Si nitride Si-N bond cleavage by HF$_{2}$⁻ (Si(OH)$_{3}$-NH$_{2}$ cluster, aqueous phase), extra explicit waters: 3, etchant: 1 M, mechanism: associative
functional: DLPNO-CCSD(T)/CBS//B3LYP-D4 plus ωB97M-V/SMD solvation
remark: this method missed its lab check
Gibbs energy of the reactant complex relative to the separated reactants (25 °C): 15.3 kJ/mol
Gibbs energy of the first transition state relative to the separated reactants (Si-F forms, 25 °C): 39.1 kJ/mol
Gibbs energy of the intermediate relative to the separated reactants (adduct, 25 °C): -37.4 kJ/mol
Gibbs energy of the second transition state relative to the separated reactants (Si-N breaks, 25 °C): -23.8 kJ/mol
Gibbs energy of the product complex relative to the separated reactants (25 °C): -43.4 kJ/mol

the aqueous cleavage of the Si-O bond of SiF3-OGe(OH)3 (a cluster model of SiGe's oxide) by acid hydrolysis with H3O⁺, 3 further explicit waters, etchant at 1 mol/L, associative path
functional: ωB97M-V/C-PCM//B3LYP-D4
remark: this method missed its lab check; probably too high, as the hydronium must stay beside the bond
Gibbs energy of the reactant complex relative to the separated reactants (25 °C): 39.6 kJ/mol
Gibbs energy of the first transition state relative to the separated reactants (Si-O forms, 25 °C): 63.9 kJ/mol
Gibbs energy of the first intermediate relative to the separated reactants (adduct, 25 °C): 54.4 kJ/mol
Gibbs energy of the second transition state relative to the separated reactants (H transfer, 25 °C): 72.8 kJ/mol
Gibbs energy of the second intermediate relative to the separated reactants (adduct, 25 °C): 77.9 kJ/mol
Gibbs energy of the third intermediate relative to the separated reactants (adduct, 25 °C): 62.1 kJ/mol

aqueous Si-N bond scission in SiF$_{3}$-N(SiH$_{3}$)$_{2}$ (a cluster representing silicon nitride) by HF in the presence of H$_{3}$O⁺, 3 additional explicit water molecules, 1 M preassociated etchant, associative pathway
functional: ωB97M-V/SMD//B3LYP-D4
remark: this method missed its lab check
Gibbs energy of the reactant complex relative to the separated reactants (25 °C): 31.3 kJ/mol
Gibbs energy of the first transition state relative to the separated reactants (Si-F forms and H transfer, 25 °C): 44.9 kJ/mol
Gibbs energy of the first intermediate relative to the separated reactants (adduct, 25 °C): 28.1 kJ/mol
Gibbs energy of the second transition state relative to the separated reactants (H transfer, 25 °C): 36.1 kJ/mol
Gibbs energy of the second intermediate relative to the separated reactants (adduct, 25 °C): -1.0 kJ/mol
Gibbs energy of the third transition state relative to the separated reactants (Si-N breaks, 25 °C): 8.3 kJ/mol

wet-etch step in which aqueous HF$_{2}$⁻ breaks the Si-H bond of SiGe (modeled as the cluster Si(GeH$_{3}$)$_{2}$(OH)-H), extra explicit waters: 3, etchant: 1 M, mechanism: associative
functional: ωB97M-V/SMD//B3LYP-D4
remark: this method missed its lab check
Gibbs energy of the reactant complex relative to the separated reactants (25 °C): 17.7 kJ/mol
Gibbs energy of the first transition state relative to the separated reactants (Si-F forms, 25 °C): 47.2 kJ/mol
Gibbs energy of the intermediate relative to the separated reactants (adduct, 25 °C): 33.4 kJ/mol
Gibbs energy of the second transition state relative to the separated reactants (Si-H breaks and 2 H transfers, 25 °C): 72.7 kJ/mol
Gibbs energy of the product complex relative to the separated reactants (25 °C): -67.2 kJ/mol

aqueous cleavage of the Si-Si bond of SiH2-SiH2 in the ring SiH2(SiH2)3 (a cluster model of amorphous silicon) by water, +3 explicit H2O, pure H2O, direct, no adduct
functional: ωB97M-V/SMD//B3LYP-D4
remark: this method missed its lab check
Gibbs energy of the reactant complex relative to the separated reactants (25 °C): 20.6 kJ/mol
Gibbs energy of the first transition state relative to the separated reactants (Si-O forms, Si-Si breaks and H transfer, 25 °C): 89.1 kJ/mol
Gibbs energy of the intermediate relative to the separated reactants (with the bond broken and a new group on the center, 25 °C): 60.6 kJ/mol
Gibbs energy of the second transition state relative to the separated reactants (2 H transfers, 25 °C): 61.6 kJ/mol
Gibbs energy of the product complex relative to the separated reactants (25 °C): -93.3 kJ/mol

Si–Ge bond cleavage in Si(GeH$_{3}$)(OH)$_{2}$-GeH$_{3}$ (SiGe cluster model) by HF$_{2}$⁻ and NH$_{4}$⁺ in aqueous solution, 3 additional explicit water molecules, 1 M preassociated etchant, associative pathway
functional: PBE0-D3(BJ)/SMD//B3LYP-D4
remark: this method missed its lab check
Gibbs energy of the reactant complex relative to the separated reactants (25 °C): 8.0 kJ/mol
Gibbs energy of the first transition state relative to the separated reactants (Si-F forms, 25 °C): 45.5 kJ/mol
Gibbs energy of the first intermediate relative to the separated reactants (adduct, 25 °C): 35.6 kJ/mol
Gibbs energy of the second transition state relative to the separated reactants (Si-Ge breaks, 25 °C): 43.0 kJ/mol
Gibbs energy of the second intermediate relative to the separated reactants (with the bond broken and a new group on the center, 25 °C): 27.9 kJ/mol
Gibbs energy of the third transition state relative to the separated reactants (3 H transfers, 25 °C): 26.9 kJ/mol

the aqueous cleavage of the Sc-O bond of Sc(OH)2(H2O)-OSc(OH)2(H2O) (a cluster model of Sc2O3) by water, 3 further explicit waters, in pure water, hydrolysis
functional: ωB97M-V/SMD//B3LYP-D4
remark: this method missed its lab check; includes the metal's uptake of water; the metal may hold too few waters; forms with a further bridge, which can be much lower, were left out
Gibbs energy of the reactant complex relative to the separated reactants (25 °C): -50.8 kJ/mol
Gibbs energy of the transition state relative to the separated reactants (Sc-O breaks, 25 °C): -4.9 kJ/mol
Gibbs energy of the product complex relative to the separated reactants (25 °C): -33.6 kJ/mol

aqueous Si(OH)$_{3}$-N(CH$_{3}$)$_{2}$ + H$_{3}$PO$_{4}$ reaction (Si–N cleavage, SiCN cluster model), extra explicit waters: 3, etchant: 1 M, mechanism: associative
functional: LC-ωPBE-D3(BJ)/SMD//B3LYP-D4
remark: this method missed its lab check
Gibbs energy of the reactant complex relative to the separated reactants (25 °C): -33.2 kJ/mol
Gibbs energy of the first transition state relative to the separated reactants (Si-O forms, 25 °C): -10.6 kJ/mol
Gibbs energy of the intermediate relative to the separated reactants (adduct, 25 °C): -40.6 kJ/mol
Gibbs energy of the second transition state relative to the separated reactants (Si-N breaks, 25 °C): -7.8 kJ/mol
Gibbs energy of the product complex relative to the separated reactants (25 °C): -102.3 kJ/mol

Si-N bond breaking by H2O (H$_{3}$PO$_{4}$-assisted, aqueous, Si3N4 cluster model Si(NH$_{2}$)$_{2}$F-NHSiH$_{3}$), extra explicit waters: 3, etchant: 1 M, mechanism: associative
functional: r²SCAN-D4/SMD//B3LYP-D4
remark: this method missed its lab check
Gibbs energy of the reactant complex relative to the separated reactants (25 °C): 7.6 kJ/mol
Gibbs energy of the first transition state relative to the separated reactants (Si-O forms, 25 °C): 16.1 kJ/mol
Gibbs energy of the first intermediate relative to the separated reactants (adduct, 25 °C): -22.6 kJ/mol
Gibbs energy of the second transition state relative to the separated reactants (2 H transfers, 25 °C): -19.4 kJ/mol
Gibbs energy of the second intermediate relative to the separated reactants (adduct, 25 °C): -64.6 kJ/mol
Gibbs energy of the third transition state relative to the separated reactants (Si-O forms, 25 °C): -40.4 kJ/mol

the aqueous cleavage of the Si-Ge bond of SiH3-GeH3 (a cluster model of SiGe) by HF, 3 further explicit waters, etchant at 1 mol/L, associative path
functional: PBE0-D3(BJ)/SMD//B3LYP-D4
remark: this method missed its lab check
Gibbs energy of the reactant complex relative to the separated reactants (25 °C): 28.0 kJ/mol
Gibbs energy of the first transition state relative to the separated reactants (Si-F forms and 2 H transfers, 25 °C): 77.9 kJ/mol
Gibbs energy of the intermediate relative to the separated reactants (adduct, 25 °C): 76.0 kJ/mol
Gibbs energy of the second transition state relative to the separated reactants (Si-Ge breaks and 2 H transfers, 25 °C): 89.1 kJ/mol
Gibbs energy of the product complex relative to the separated reactants (25 °C): -27.7 kJ/mol

Ga-As bond breaking by acid hydrolysis (H$_{3}$O⁺, aqueous) in the Ga(OH)$_{2}$(H$_{2}$O)-AsH$_{2}$ cluster model of GaAs, 1 further explicit water, etchant at 1 mol/L, hydrolysis
functional: ωB97M-V/SMD//B3LYP-D4
remark: this method missed its lab check; includes the metal's uptake of water; the metal may hold too few waters; with so few waters the separated reactants lie too high, so the etchant seems too reactive
Gibbs energy of the reactant complex relative to the separated reactants (25 °C): -24.7 kJ/mol
Gibbs energy of the first transition state relative to the separated reactants (H transfer, 25 °C): 48.4 kJ/mol
Gibbs energy of the intermediate relative to the separated reactants (with the bond whole and no new group other than water on the metal, 25 °C): 0.2 kJ/mol
Gibbs energy of the product complex relative to the separated reactants (25 °C): 0.8 kJ/mol

aqueous-phase rupture of the Hf–N linkage in Hf(OH)$_{3}$-NH$_{2}$, a molecular model of surface-oxidised hafnium nitride, by HF together with H$_{3}$O⁺, pathway with the new ligand coordinating to the metal first, 3 additional explicit waters, preformed etchant complex at 1 mol/L
functional: r²SCAN-D4/SMD//B3LYP-D4
remark: this method missed its lab check; includes the metal's uptake of water; the metal may hold too few waters
Gibbs energy of the reactant complex relative to the separated reactants (25 °C): -167.9 kJ/mol
Gibbs energy of the first transition state relative to the separated reactants (Hf-F forms, 25 °C): -129.1 kJ/mol
Gibbs energy of the intermediate relative to the separated reactants (with the bond whole and a new group other than water on the metal, 25 °C): -195.5 kJ/mol
Gibbs energy of the second transition state relative to the separated reactants (Hf-N breaks, 25 °C): -145.2 kJ/mol
Gibbs energy of the product complex relative to the separated reactants (25 °C): -209.1 kJ/mol

breaking of the Ge-Sn bond in a cluster model of GeSn, Ge(OH)$_{3}$-SnH$_{3}$, on reaction with OH⁻ in the aqueous phase, extra explicit waters: 3, etchant: 1 M, mechanism: associative
functional: ωB97M-V/C-PCM//B3LYP-D4
remark: this method missed its lab check
Gibbs energy of the reactant complex relative to the separated reactants (25 °C): 3.5 kJ/mol
Gibbs energy of the first transition state relative to the separated reactants (Ge-O forms, 25 °C): 17.3 kJ/mol
Gibbs energy of the first intermediate relative to the separated reactants (adduct, 25 °C): 1.2 kJ/mol
Gibbs energy of the second transition state relative to the separated reactants (Ge-Sn breaks, 25 °C): 24.5 kJ/mol
Gibbs energy of the second intermediate relative to the separated reactants (with the bond broken and a new group on the center, 25 °C): 10.2 kJ/mol
Gibbs energy of the third transition state relative to the separated reactants (H transfer, 25 °C): 56.6 kJ/mol

aqueous Si(OSiH$_{3}$)F$_{2}$-OSiH$_{3}$ + HF reaction (Si–O cleavage, SiO$_{2}$ cluster model), extra explicit waters: 4, etchant: 1 M, mechanism: associative
functional: PBE0-D3(BJ)/SMD//B3LYP-D4
remark: this method missed its lab check
Gibbs energy of the reactant complex relative to the separated reactants (25 °C): 31.5 kJ/mol
Gibbs energy of the first transition state relative to the separated reactants (Si-F forms, 25 °C): 42.0 kJ/mol
Gibbs energy of the first intermediate relative to the separated reactants (adduct, 25 °C): 20.6 kJ/mol
Gibbs energy of the second transition state relative to the separated reactants (Si-O forms, 25 °C): 53.1 kJ/mol
Gibbs energy of the second intermediate relative to the separated reactants (adduct, 25 °C): 48.8 kJ/mol
Gibbs energy of the third intermediate relative to the separated reactants (adduct, 25 °C): 41.4 kJ/mol

Si-Si bond cleavage in SiH(SiH$_{3}$)$_{2}$-SiH$_{3}$ (a cluster model of silicon) by HF$_{2}$⁻ in aqueous solution, extra explicit waters: 3, etchant: 1 M, mechanism: associative
functional: r²SCAN-D4/SMD//B3LYP-D4
remark: this method missed its lab check
Gibbs energy of the reactant complex relative to the separated reactants (25 °C): 30.5 kJ/mol
Gibbs energy of the first transition state relative to the separated reactants (Si-F forms and 2 H transfers, 25 °C): 68.1 kJ/mol
Gibbs energy of the intermediate relative to the separated reactants (adduct, 25 °C): 64.8 kJ/mol
Gibbs energy of the second transition state relative to the separated reactants (Si-Si breaks and H transfer, 25 °C): 113.0 kJ/mol
Gibbs energy of the product complex relative to the separated reactants (25 °C): -33.3 kJ/mol

aqueous cleavage of the Si-Si bond of Si(SiH3)(CH3)(OH)-SiH3 (a cluster model of silicon with carbon) by water, +3 explicit H2O, pure H2O, direct, no adduct
functional: PBE0-D3(BJ)/SMD//B3LYP-D4
remark: this method missed its lab check
Gibbs energy of the reactant complex relative to the separated reactants (25 °C): 7.6 kJ/mol
Gibbs energy of the first transition state relative to the separated reactants (Si-O forms, Si-Si breaks and H transfer, 25 °C): 105.6 kJ/mol
Gibbs energy of the intermediate relative to the separated reactants (with the bond broken and a new group on the center, 25 °C): 79.3 kJ/mol
Gibbs energy of the product complex relative to the separated reactants (25 °C): -69.3 kJ/mol

Ga-O bond breaking by acid hydrolysis (H$_{3}$O⁺, aqueous) in the GaF$_{2}$(H$_{2}$O)-OGa(OH)$_{2}$(H$_{2}$O) cluster model of Ga$_{2}$O$_{3}$, 3 additional explicit water molecules, 1 M etchant, hydrolysis
functional: LC-ωPBE-D3(BJ)/SMD//B3LYP-D4
remark: this method missed its lab check; includes the metal's uptake of water; the metal may hold too few waters; forms with a further bridge, which can be much lower, were left out
Gibbs energy of the reactant complex relative to the separated reactants (25 °C): -14.9 kJ/mol
Gibbs energy of the transition state relative to the separated reactants (Ga-O breaks, 25 °C): 21.8 kJ/mol
Gibbs energy of the product complex relative to the separated reactants (25 °C): 5.4 kJ/mol

the aqueous cleavage of the Nb-O bond of NbO(OH)2-ONbO(OH)2 (a cluster model of Nb2O5) by HF2⁻, 3 further explicit waters, etchant at 1 mol/L, a path on which the metal first binds the new group
functional: r²SCAN-D4/SMD//B3LYP-D4
remark: this method missed its lab check; includes the metal's uptake of water; the metal may hold too few waters; forms with a further bridge, which can be much lower, were left out
Gibbs energy of the reactant complex relative to the separated reactants (25 °C): -20.4 kJ/mol
Gibbs energy of the first intermediate relative to the separated reactants (with the bond whole and a new group other than water on the metal, 25 °C): -68.7 kJ/mol
Gibbs energy of the second transition state relative to the separated reactants (Nb-F forms, 25 °C): -39.3 kJ/mol
Gibbs energy of the second intermediate relative to the separated reactants (with the bond whole and a new group other than water on the metal, 25 °C): -92.3 kJ/mol
Gibbs energy of the third transition state relative to the separated reactants (H transfer, 25 °C): -59.0 kJ/mol
Gibbs energy of the third intermediate relative to the separated reactants (with the bond whole and a new group other than water on the metal, 25 °C): -69.1 kJ/mol

the aqueous cleavage of the Si-O bond of Si(OPO(OH)2)(OSiH3)2-OSiH3 (a cluster model of SiO2) by HF, 3 further explicit waters, etchant at 1 mol/L, associative path
functional: LC-ωPBE-D3(BJ)/SMD//B3LYP-D4
remark: this method missed its lab check
Gibbs energy of the reactant complex relative to the separated reactants (25 °C): -4.7 kJ/mol
Gibbs energy of the first transition state relative to the separated reactants (Si-F forms and H transfer, 25 °C): 34.6 kJ/mol
Gibbs energy of the first intermediate relative to the separated reactants (adduct, 25 °C): 9.3 kJ/mol
Gibbs energy of the second transition state relative to the separated reactants (H transfer, 25 °C): 20.9 kJ/mol
Gibbs energy of the second intermediate relative to the separated reactants (adduct, 25 °C): 21.5 kJ/mol
Gibbs energy of the third transition state relative to the separated reactants (Si-O breaks, 25 °C): 28.5 kJ/mol

the aqueous cleavage of the P-O bond of [P(O)(OH)2-OP(O)2(OH)]⁻ by water, 3 further explicit waters, in pure water, direct path with no adduct
functional: ωB97M-V/C-PCM//B3LYP-D4
remark: this method missed its lab check
Gibbs energy of the reactant complex relative to the separated reactants (25 °C): -18.2 kJ/mol
Gibbs energy of the transition state relative to the separated reactants (P-O forms and P-O breaks, 25 °C): 112.2 kJ/mol
Gibbs energy of the product complex relative to the separated reactants (25 °C): -41.1 kJ/mol

Ge-Ge bond-breaking step in germanium etching by aqueous F⁻ (cluster model GeH$_{2}$(OH)-GeH$_{3}$), extra explicit waters: 3, etchant: 1 M, mechanism: associative
functional: ωB97M-V/C-PCM//B3LYP-D4
remark: this method missed its lab check
Gibbs energy of the reactant complex relative to the separated reactants (25 °C): 33.0 kJ/mol
Gibbs energy of the first intermediate relative to the separated reactants (adduct, 25 °C): 38.3 kJ/mol
Gibbs energy of the second transition state relative to the separated reactants (Ge-Ge breaks, 25 °C): 102.2 kJ/mol
Gibbs energy of the second intermediate relative to the separated reactants (with the bond broken and a new group on the center, 25 °C): 100.0 kJ/mol
Gibbs energy of the third intermediate relative to the separated reactants (with the bond broken and a new group on the center, 25 °C): 94.8 kJ/mol
Gibbs energy of the fourth transition state relative to the separated reactants (H transfer, 25 °C): 106.1 kJ/mol

the aqueous cleavage of the Ge-Si bond of GeH2(SiH3)-SiH3 (a cluster model of SiGe) by OH⁻ with N(CH3)4⁺, 3 further explicit waters, etchant at 1 mol/L, its parts already together, direct path with no adduct
functional: ωB97M-V/C-PCM//B3LYP-D4
remark: this method missed its lab check
Gibbs energy of the reactant complex relative to the separated reactants (25 °C): 36.4 kJ/mol
Gibbs energy of the intermediate relative to the separated reactants (with the bond broken and a new group on the center, 25 °C): 94.0 kJ/mol
Gibbs energy of the second transition state relative to the separated reactants (H transfer, 25 °C): 107.3 kJ/mol
Gibbs energy of the product complex relative to the separated reactants (25 °C): 17.5 kJ/mol

the aqueous cleavage of the Si-N bond of SiF3-NH2 (a cluster model of silicon nitride) by HF, 3 further explicit waters, etchant at 1 mol/L, associative path
functional: r²SCAN-D4/SMD//B3LYP-D4
remark: this method missed its lab check
Gibbs energy of the reactant complex relative to the separated reactants (25 °C): 25.1 kJ/mol
Gibbs energy of the first transition state relative to the separated reactants (Si-F forms and 2 H transfers, 25 °C): 26.6 kJ/mol
Gibbs energy of the first intermediate relative to the separated reactants (adduct, 25 °C): -12.4 kJ/mol
Gibbs energy of the second intermediate relative to the separated reactants (adduct, 25 °C): -56.3 kJ/mol
Gibbs energy of the third transition state relative to the separated reactants (Si-O forms, 25 °C): -42.3 kJ/mol
Gibbs energy of the third intermediate relative to the separated reactants (adduct, 25 °C): -82.9 kJ/mol

aqueous Si-O bond rupture in the Si(NH$_{2}$)(OH)$_{2}$-OSiH$_{3}$ cluster model of Si oxynitride with F⁻ as the etching species, extra explicit waters: 3, etchant: 1 M, mechanism: associative
functional: PBE0-D3(BJ)/SMD//B3LYP-D4
remark: this method missed its lab check
Gibbs energy of the reactant complex relative to the separated reactants (25 °C): 10.7 kJ/mol
Gibbs energy of the first transition state relative to the separated reactants (Si-F forms, 25 °C): 39.6 kJ/mol
Gibbs energy of the intermediate relative to the separated reactants (adduct, 25 °C): 28.7 kJ/mol
Gibbs energy of the second transition state relative to the separated reactants (Si-O breaks, 25 °C): 60.6 kJ/mol
Gibbs energy of the product complex relative to the separated reactants (25 °C): 9.6 kJ/mol